As vacancy close to the interface between Al2O3 and the cation-terminated (001) surface of In0.5Ga0.5As, 2.0 Å below interface 1 on the In0.5Ga0.5As side, top Al2O3/cation-terminated In0.5Ga0.5As(001) interface by TASK (remark: one site in one model; includes a wider rearrangement of the stack; the same calculation in HSE06 missed its lab check) → +1/-1 CTL relative to the In0.5Ga0.5As VBM 0.53 eV